PBE+D3(BJ) gives WMo3S8 in Pmm2 (+2% biaxial strain in the (010) plane) a m_h* (harmonic average over directions) of 0.627 m0, an energy difference ΔE with respect to the unstrained lattice of 11.93 meV per atom and a ⟨σ_∥⟩ (tension positive) of 5.446 GPa. PBE gives cubic HfFe2 in Fd-3m, cubic (no spin) (remark: doubtful: it includes the strain energy of another functional's geometry) an energy relative to the ferromagnetically initialized state of 181.8 meV per Fe atom.